Calculations on La2ZnSnO6 (R-3) with r²SCAN0 yield a theoretical E$_g$ of 6.02 eV.

Calculations on tetragonal Al$_2$InP$_3$ (I$\bar{4}$m2) with HSE06 yield a theoretical E$_g$ (direct) of 2.544 eV.

Calculations on tetragonal Al$_2$Fe$_3$Mo$_3$C$_2$ (P$\bar{4}$m2) with GGA-PBE yield a unit-cell edge length a of 4.002 Å, a c-axis lattice parameter of 7.914 Å, a calculated density of 6.989 g cm⁻³, an average nearest-neighbor distance of 2.127 Å, a d$_{min}$(Mo–first shell) of 2.001 Å and a longest Mo bond length in the first coordination shell of 2.071 Å.

Calculations on NaCl-type ThC with MACE-MPA-0 (machine-learned potential) (remark: without LO-TO splitting) yield a highest Γ-point phonon frequency of 71 1/cm.